When the reaction Mo(PhEt)2 → C16H19Mo* + H* (by C-H scission; Mo(PhEt)2 = bis(ethylbenzene)molybdenum) on bare Pt(111) (1.07 nm² cell, gas at 10 Pa) is calculated with transition-state theory on rev-vdW-DF2//r²SCAN+rVV10 (remark: this method missed its lab check on sticking probabilities; crowded by its periodic images; its electronic state is in doubt; with estimated vibrations), the log10 of the reverse rate constant in s⁻¹ at 250 °C is 2.5.
When the reaction O-H* + Hf(OtBu)4 → O-Hf(OtBu)3* + tBuOH (Hf(OtBu)4 = tetrakis(tert-butoxo)hafnium) at a full inhibitor layer of aniline (bound by aniline + OH* → C6H6N* + H2O; 4.2 per nm²) on amorphous HfO2 with 6.7 OH per nm² (1.19 nm² cell, gas at 10 Pa) is calculated with transition-state theory on rev-vdW-DF2//r²SCAN+rVV10 (remark: not checked against measurements; a surface atom is drawn up, over an unknown barrier; an unconfirmed saddle; one patch of a glass that a learned potential made; with estimated vibrations), the log10 of the reverse rate constant in s⁻¹ at 250 °C is 10.5 and the log10 of the reactive sticking probability at 250 °C is -27.3.
When the reaction C6H6N* + H2 → aniline + H* at a full inhibitor layer of aniline (bound by aniline → C6H6N* + ½ H2; 2.0 per nm²) on clean W(110) surface (1.48 nm² surface unit cell, gas-phase pressure of 10 Pa) is calculated with transition-state theory on r²SCAN+rVV10 (remark: this method missed its lab check on layers' densities and losses; a barrierless path may exist; the saddle covers only part of the step), the log10 of the reverse rate constant in s⁻¹ at 250 °C is 6.0 and the log10 of the reactive sticking probability at 250 °C is -17.4.
We ran transition-state theory on optB88-vdW//r²SCAN+rVV10 on the reaction Mo(NMe2)3* + H2 → MoH(NMe2)2* + HNMe2 on a-SiO2 (4.1 OH/nm²) after the reaction O-H* + Mo(NMe2)4 → O-Mo(NMe2)3* + HNMe2 (1.45 nm² surface unit cell, gas-phase pressure of 10 Pa) (remark: not checked against measurements; a structure isn't fully relaxed; one patch of a glass that a learned potential made; the slab has a lower form) and found that its log10 of the reverse rate constant in s⁻¹ at 250 °C is 8.4, its Arrhenius activation energy for desorption of the gaseous product at 250 °C is 0.55 eV, its log10 of the rate coefficient for desorption of the gaseous product in s⁻¹ at 250 °C is 12.6 and its log10 of the reactive sticking probability at 250 °C is -12.4.
We ran transition-state theory on r²SCAN+rVV10 on the reaction HfI4 → HfI3* + I* at a full inhibitor layer of aniline (bound by aniline → C6H6N* + ½ H2; 1.9 per nm²) on bare Ru(0001) (1.57 nm² cell, gas at 10 Pa) (remark: not checked against measurements; an unconfirmed saddle; the inhibitors move aside, over an unknown barrier; with estimated vibrations) and found that its log10 of the reverse rate constant in s⁻¹ at 250 °C is 11.9 and its log10 of the reactive sticking probability at 250 °C is 0.0.
When the reaction [C2H3O2]* + Mo(C6H6)2 → [C2H3O2]Mo(C6H6)* + C6H6 at a full inhibitor layer of acetic acid (bound by AcOH → C2H3O2* + ½ H2; 5.6 per nm²), less one molecule per cell, on clean TiN(100) (1.78 nm² surface unit cell, gas-phase pressure of 10 Pa) is calculated with transition-state theory on rev-vdW-DF2//r²SCAN+rVV10 (remark: not checked against measurements; from a constrained structure, not a true saddle; its electronic state is in doubt; with estimated vibrations), the log10 of the reverse rate constant in s⁻¹ at 250 °C is -23.1.
We ran transition-state theory on r²SCAN+rVV10 on the reaction O-H* + InCp → O-In* + CpH (InCp = (cyclopentadienyl)indium) on amorphous Al2O3 film surface with an areal OH density of 7.2/nm² (1.11 nm² surface unit cell, gas-phase pressure of 10 Pa) (remark: this method missed its lab check on sticking probabilities; one patch of a glass that a learned potential made; the slab has a lower form) and found that its log10 of the reverse rate constant in s⁻¹ at 250 °C is 6.4 and its log10 of the reactive sticking probability at 250 °C is -2.0.
We ran transition-state theory on ωB97M-V//r²SCAN+rVV10 on the reaction NH2* + OctPO3H2 → C8H18O3P* + NH3 (OctPO3H2 = octylphosphonic acid) on non-crystalline Si3N4 with 4.3 surface NH2 and 4.3 surface NH per square nanometer (2.33 nm² surface unit cell, gas-phase pressure of 10 Pa) (remark: r2SCAN+rVV10 missed its lab check on sticking probabilities; its edge-sharing tetrahedra may be unusually reactive; one patch of a glass that a learned potential made; other bonds change too; the slab has a lower form; with estimated vibrations) and found that its log10 of the reverse rate constant in s⁻¹ at 250 °C is 4.1.
We ran transition-state theory on ωB97M-V//r²SCAN+rVV10 on the reaction [C2H5O]* + HfCl4 → Cl* + [C2H5O]HfCl3* at a full inhibitor layer of ethanol (bound by EtOH + OH* → C2H5O* + H2O; 4.5 per nm²) on m-ZrO2(-111) hydroxylated with 4.5 bridging OH nm⁻² (1.33 nm² surface unit cell, gas-phase pressure of 10 Pa) (remark: not checked against measurements; from a constrained structure, not a true saddle; in the adsorbed product the ligand only bridges to the surface; other bonds change too; with estimated vibrations) and found that its log10 of the reverse rate constant in s⁻¹ at 250 °C is -7.4.
We ran transition-state theory on rev-vdW-DF2//r²SCAN+rVV10 on the reaction MoOCl4 → MoCl4* + O* at a full inhibitor layer of butanal (bound by butanal → C4H7O* + ½ H2; 5.9 per nm²) on clean Mo(110) surface (1.54 nm² surface unit cell, gas-phase pressure of 10 Pa) (remark: not checked against measurements; a product has no bond to the surface, and might desorb; an unconfirmed saddle; each molecule is taken to wait as the bound ion; its electronic state is in doubt; with estimated vibrations) and found that its log10 of the reverse rate constant in s⁻¹ at 400 °C is -1.6.
When the reaction [C2H3O2]* + AlMe2(OiPr) → Me* + [C2H3O2]AlMe(OiPr)* (AlMe2(OiPr) = isopropoxodimethylaluminium) at a full inhibitor layer of acetic acid (bound by AcOH → C2H3O2* + ½ H2; 6.7 per nm²) on clean Cu(111) surface (1.48 nm² surface unit cell, gas-phase pressure of 10 Pa) is calculated with transition-state theory on rev-vdW-DF2//r²SCAN+rVV10 (remark: not checked against measurements; a chelated product may be lower; from a constrained structure, not a true saddle; with estimated vibrations), the log10 of the reverse rate constant in s⁻¹ at 250 °C is -6.4.
When the reaction [C2H5O]* + HfCl4 → Cl* + [C2H5O]HfCl3 at a full inhibitor layer of ethanol (bound by EtOH + OH* → C2H5O* + H2O; 5.6 per nm²) on Cu2O(100) with 5.6 bridging OH per nm² (a model of copper's native oxide) (1.43 nm² cell, gas at 10 Pa) is calculated with transition-state theory on r²SCAN+rVV10 (remark: not checked against measurements; a higher saddle may lie on the way; an unconfirmed saddle; other bonds change too; with estimated vibrations), the log10 of the reverse rate constant in s⁻¹ at 250 °C is -1.8.